compound & theory & remark & ZPE-uncorrected reaction energy (electronic energies only) [eV] & free energy of reaction, ΔG$_{r}$, at 200 °C and a partial pressure of 1 bar for each gas [eV] & free energy of reaction, ΔG$_{r}$, at 300 °C and a partial pressure of 1 bar for each gas [eV] & free energy of reaction, ΔG$_{r}$, at 400 °C and a partial pressure of 1 bar for each gas [eV] \\
\hline
deposition of NiSi$_{2}$(s) from Ni(CH$_{2}$CHCH$_{2}$)$_{2}$(g) and 4 SiH$_{4}$(g), releasing 2 SiH$_{3}$CH$_{2}$CHCH$_{2}$(g) and 5 H$_{2}$(g) & r2SCAN+rVV10//rev-vdW-DF2 & this method missed its lab check, putting depositions too far uphill & -2.70 & -3.87 & -4.10 & -4.34 \\